According to DD-PBE0 on HSE06 geometries, a Ga(Al)-Mg(Al) pair in wurtzite aluminium nitride in No. 186 (charge 0, spin 1/2, about Cs symmetry, nucleus: N with 2 Al at 1.90 Å, 1 Ga at 1.96 Å and 1 Mg at 2.24 Å, with the most spin) has a ¹⁴N Fermi contact hyperfine constant of 17.3 MHz, a ¹⁴N anisotropic hyperfine constant b (A∥ = a + 2b) of 31.2 MHz, a ¹⁴N quadrupole coupling constant e²qQ/h of 4.87 MHz and a net spin within the atom's Voronoi cell of 0.658 electrons. According to r2SCAN on HSE06 geometries, Nb(Ga) in wurtzite gallium(III) nitride in No. 186 (charge 0, spin 1, about C3v symmetry, nucleus: N with 3 Ga at 1.93 Å and 1 Nb at 2.16 Å, 2.16 Å from the atom with the most spin) (remark: in a test radical the isotropic part was over 25% off the all-electron value) has a ¹⁴N Fermi contact hyperfine constant of -0.83 MHz and a ¹⁴N anisotropic hyperfine constant b (A∥ = a + 2b) of -0.60 MHz.